Calculated properties

Calculations on Ti6N(2-1-11) (P-31m) with r²SCAN yield a γ_surf of 2.12 J/m². With r²SCAN, we obtain for the (113) surface of SrNi5As3 (Cmcm) (no spin) a γ_surf of 1.17 J/m².